Crystal  Space group  Case  Method  ε⊥ (normal to the (0001) plane) [%]
MoVTe2Se2  P3m1  +0.5% biaxial strain in the (0001) plane  rev-vdW-DF2  -0.299
corundum-type Ga2O3  -  -2.4% biaxial strain in the (0001) plane  DFT (r2SCAN)  1.794
SnBi4Te7  P-3m1  +2.4% biaxial strain in the (0001) plane  rev-vdW-DF2  -2.701
Zr4Ti2NbN7  R-3m  -1% biaxial strain in the (0001) plane  DFT (PBE)  0.882
hcp Y  -  +1.2% biaxial strain in the (0001) plane  DFT (PBEsol)  -0.688
ordered W0.5Mo0.5N  P-3m1  +1.6% biaxial strain in the (0001) plane  DFT (PBE)  -0.978
Na2AgI3  P-3m1  +1.6% biaxial strain in the (0001) plane  DFT (PBEsol)  -1.700
La2PbTiO6  R-3  +1.2% biaxial strain in the (0001) plane  DFT (PBE)  -0.581
ScGe2SbTe5  P3m1  +0.75% biaxial strain in the (0001) plane  rev-vdW-DF2  -0.620
ordered Ga0.6Al0.4As0.8Sb0.2  R3m  +0.8% biaxial strain in the (0001) plane  DFT (PBEsol)  -0.391
ordered In0.5Ga0.5S0.125Se0.875  P3m1  +0.75% biaxial strain in the (0001) plane  r²SCAN+D3(BJ)  -0.409
In6AlAs4Sb3  R3m  +1% biaxial strain in the (0001) plane  DFT (PBE)  -0.552
WZrS3Se  P3m1  +1.2% biaxial strain in the (0001) plane  r²SCAN+D3(BJ)  -0.442
Li4MnCo3O8  R-3m  -2% biaxial strain in the (0001) plane  DFT (PBE)  1.221
Ta3AlC2  P63/mmc  -1% biaxial strain in the (0001) plane  DFT (PBEsol)  0.702
AlGaO3  R-3  -3% biaxial strain in the (0001) plane  DFT (PBEsol)  1.960
YAl3Ga2N6  P3m1  -1.2% biaxial strain in the (0001) plane  DFT (PBEsol)  0.386
2H-NbSe2  -  +0.5% biaxial strain in the (0001) plane  r²SCAN+D3(BJ)  -0.293
ScIn2GaO6  R3  -3.6% biaxial strain in the (0001) plane  DFT (PBE)  3.422
SnSi4C5  P3m1  +0.75% biaxial strain in the (0001) plane  DFT (PBEsol)  -0.194
ordered In0.5Ga0.5S0.5Se0.5  P-6m2  +1% biaxial strain in the (0001) plane  PBE+D3(BJ)  -0.653
1T-TiSe2  -  -1.5% biaxial strain in the (0001) plane  PBE+D3(BJ)  0.856
ordered Hf0.25Zr0.75Se2  P-3m1  -0.8% biaxial strain in the (0001) plane  PBE+D3(BJ)  0.304
In3GaSe3S  P3m1  -1.2% biaxial strain in the (0001) plane  PBE+D3(BJ)  0.771